Calculations on the Ta interstitial (Taᵢ) in MgZn₇Se₈ (F4̄3m) (chemically ordered alloy, growth conditions giving the lowest formation energy, Δμ(Ta) = -0.06 eV with respect to elemental Ta) with r2SCAN with HSE06 band edges (remark: a lower state may be missing; an unsure finite-size correction; not checked against measurements) yield a formation energy E_f of the defect with charge +5 for a Fermi level at the top of the valence band of 0.47 eV, a formation energy E_f of the defect with charge +4 for a Fermi level at the top of the valence band of 0.56 eV and a formation energy E_f of the defect with charge +3 for a Fermi level at the top of the valence band of 0.55 eV.